First-principles data

When HgZnS2 in Pmc21 is calculated with r²SCAN, the isochoric specific heat at 298 K is 0.279 J/(g K).

When Ba3Fe2O6 in I4/mmm is calculated with r²SCAN+U, the isochoric specific heat at 298 K is 0.379 J/(g K).

When SrBi2Te4 in R-3m is calculated with r²SCAN+rVV10, the isochoric specific heat at 298 K is 0.169 J/(g K).

When BaUO4 in Pbcm is calculated with r²SCAN, the isochoric specific heat at 298 K is 0.283 J/(g K).

When Pb2Se5 in P1 is calculated with r²SCAN+rVV10, the isochoric specific heat at 298 K is 0.210 J/(g K).

When RbBrO4 in Pnma is calculated with r²SCAN, the isochoric specific heat at 298 K is 0.499 J/(g K).

When BaZn2(AsO4)2 in R-3 is calculated with r²SCAN, the isochoric specific heat at 298 K is 0.451 J/(g K).

When Ag2MnSnS4 in I-4 is calculated with r²SCAN, the isochoric specific heat at 298 K is 0.356 J/(g K).

We ran r²SCAN+U on BaLaCrO4 in I4mm and found that its isochoric specific heat at 298 K is 0.368 J/(g K).

When La3AgGeS7 in P63 is calculated with r²SCAN, the isochoric specific heat at 298 K is 0.336 J/(g K).

We ran r²SCAN on MgPtTeO6 in P42nm and found that its isochoric specific heat at 298 K is 0.358 J/(g K).

We ran r²SCAN on Mg7Si2O8(OH)6 in P63 and found that its isochoric specific heat at 298 K is 0.960 J/(g K).